## WSSe (space group No. 164), 2D form, 3-layer slab
PBE+D3(BJ) results
remark: doubtful
electron affinity: 3.6 eV